Calculated properties

1. methyl-terminated amorphous SiO2 with residual OH (2.8 Si-CH3 and 1.4 OH per nm²), a model of SiOCH, reaction O-H* + MoO2Cl2 → O-MoO2Cl* + HCl at a full inhibitor layer of bis(dimethylamino)dimethylsilane (bound by SiMe2(NMe2)2 + H* → SiC4H12N* + C2H7N; 0.7 per nm²), in-plane cell area 1.45 nm², pressure of the gas 10 Pa: transition-state theory on r2SCAN+rVV10 (remark: not checked against measurements; one patch of a glass that a learned potential made; the slab may have a lower form; with estimated vibrations) log10 of the net rate per site in s⁻¹, ignoring competing reactions (250 °C) -5.9, log10 of the net rate per site in s⁻¹, ignoring competing reactions (400 °C) -4.6, log10 of the net rate per site in s⁻¹, ignoring competing reactions (550 °C) -3.8